Calculated properties

## BaCaGaF7 (space group P2/c), (001) surface, ending in 3 F over Ba
r2SCAN results
direction-averaged surface stress (tensile positive): 0.8 N/m

## IrYSi₂ (0 0 1) surface (space group Immm), top layer half a plane of Y, then 2 Si
r2SCAN results
direction-averaged surface stress (tensile positive): -0.8 N/m

## ZrY₃O₆ (213̄4) surface (space group R3̄), top layer Y, then YO₂, Y and Zr₂O₈
r2SCAN results
direction-averaged surface stress (tensile positive): 0.9 N/m

## LaMoAsO (space group P4/nmm), (102) surface, ending in MoO over As
r2SCAN results
direction-averaged surface stress (tensile positive): -0.1 N/m

## Y₃C (0 1 3) surface (space group Immm), top layer half a plane of Y, then Y and C
r²SCAN+rVV10 results
direction-averaged surface stress (tensile positive): 0.7 N/m

## ErTlS₂ (0001) surface (space group R3̄m), top layer half a plane of Tl, then S
r²SCAN+rVV10 results
remark: 4f levels left out
direction-averaged surface stress (tensile positive): 0.3 N/m

## Al₂CuIr (0 0 1) surface (space group Cmme), top layer half a plane of Cu, then Al
r2SCAN results
direction-averaged surface stress (tensile positive): 1.0 N/m

## Zn₃Cs₄F₁₀ (0 1 0) surface (space group Cmce), top layer CsF, then Zn
r2SCAN results
direction-averaged surface stress (tensile positive): 0.2 N/m

## Zr4GaSi (space group I422), (100) surface, ending in half a plane of GaSi over 2 Zr
r2SCAN results
direction-averaged surface stress (tensile positive): 2.2 N/m

## Ni2In-type AlZr₂ (101̄0) surface, top layer half a plane of Zr, then ZrAl
r2SCAN results
direction-averaged surface stress (tensile positive): 0.9 N/m

## Al₃NiCa₂ (0001) surface (space group P6₃/mmc), top layer half a plane of Ni, then Ca
r2SCAN results
direction-averaged surface stress (tensile positive): 0.9 N/m

## Ga₃Ni₂ (0001) surface (space group P3̄m1), top layer Ga, then Ni
r2SCAN results
direction-averaged surface stress (tensile positive): 2.4 N/m